First-principles data

Calculations on Tl2HgThBr6 (R3) with r2SCAN with spin–orbit coupling yield a SOC-induced valence-band spin splitting of 46 meV, a VB spin-splitting coefficient α of 0.39 eV Å and a conduction band spin-splitting energy of 170 meV.
Calculations on GaS2 (P-1) with r2SCAN with spin–orbit coupling yield a SOC-induced valence-band spin splitting of 0.00 meV, a VB spin-splitting coefficient α of 0.00 eV Å, a conduction band spin-splitting energy of 0.00 meV and a spin-splitting strength α in the conduction band of 0.00 eV Å.
Calculations on LiHg2Br5 (P1) with r2SCAN with spin–orbit coupling yield a SOC-induced valence-band spin splitting of 87 meV and a conduction band spin-splitting energy of 0.00 meV.
Calculations on SiO2 (Ia-3d) with r2SCAN with spin–orbit coupling yield a SOC-induced valence-band spin splitting of 0.00 meV, a VB spin-splitting coefficient α of 0.00 eV Å, a conduction band spin-splitting energy of 0.00 meV and a spin-splitting strength α in the conduction band of 0.00 eV Å.
With r2SCAN with spin–orbit coupling, we obtain for Ca3PdP2 (Pnma) a SOC-induced valence-band spin splitting of 0.00 meV, a VB spin-splitting coefficient α of 0.00 eV Å, a conduction band spin-splitting energy of 0.00 meV and a spin-splitting strength α in the conduction band of 0.00 eV Å.
Calculations on AsPS4 (P-1) with r2SCAN with spin–orbit coupling yield a SOC-induced valence-band spin splitting of 0.00 meV, a VB spin-splitting coefficient α of 0.00 eV Å, a conduction band spin-splitting energy of 0.00 meV and a spin-splitting strength α in the conduction band of 0.00 eV Å.
Calculations on Rb2KTlI4 (P2/m) with r2SCAN with spin–orbit coupling yield a SOC-induced valence-band spin splitting of 0.00 meV, a VB spin-splitting coefficient α of 0.00 eV Å, a conduction band spin-splitting energy of 0.00 meV and a spin-splitting strength α in the conduction band of 0.00 eV Å.
With r2SCAN with spin–orbit coupling, we obtain for Ga2Ti2O7 (P2_1/c) a SOC-induced valence-band spin splitting of 0.00 meV, a VB spin-splitting coefficient α of 0.00 eV Å, a conduction band spin-splitting energy of 0.00 meV and a spin-splitting strength α in the conduction band of 0.00 eV Å.
With r2SCAN with spin–orbit coupling, we obtain for CsHgBr3 (P3_121) a SOC-induced valence-band spin splitting of 0.00 meV, a conduction band spin-splitting energy of 0.00 meV and a spin-splitting strength α in the conduction band of 0.06 eV Å.
Calculations on K2Ag2MgCl6 (R-3m) with r2SCAN with spin–orbit coupling yield a SOC-induced valence-band spin splitting of 0.00 meV, a VB spin-splitting coefficient α of 0.00 eV Å, a conduction band spin-splitting energy of 0.00 meV and a spin-splitting strength α in the conduction band of 0.00 eV Å.
Calculations on Sr2InAlS5 (Cmc2_1) with r2SCAN with spin–orbit coupling yield a SOC-induced valence-band spin splitting of 0.00 meV, a VB spin-splitting coefficient α of 0.18 eV Å and a conduction band spin-splitting energy of 0.00 meV.
Calculations on CaSn3Se4 (Pm) with r2SCAN with spin–orbit coupling yield a SOC-induced valence-band spin splitting of 9 meV and a conduction band spin-splitting energy of 88 meV.